Calculated properties

| Formula | System | Method | Remark | ΔE‡ relative to the separated reactants [eV] | ΔE‡ (from the adsorbed state) [eV] |
|---|---|---|---|---|---|
| bare W(110) surface | reaction [C3H5O]* + Hf(NMe2)4 → NMe2* + [C3H5O]Hf(NMe2)3* (Hf(NMe2)4 = tetrakis(dimethylamido)hafnium) at a full inhibitor layer of acetone (bound by acetone → C3H5O* + ½ H2; 4.7 per nm²), less one molecule per cell,, lateral cell area: 1.48 nm² | rev-vdW-DF2//r2SCAN+rVV10 | not checked against measurements; an unconfirmed saddle | 1.06 | 1.85 |